Calculated properties

At the rev-vdW-DF2 level, 1T-PdTe$_2$ shows an electronic DOS in a window of about ±0.2 eV centered on the Fermi energy of 0.505 states/eV per atom and an average Fermi velocity of 6.482 10⁵ m/s.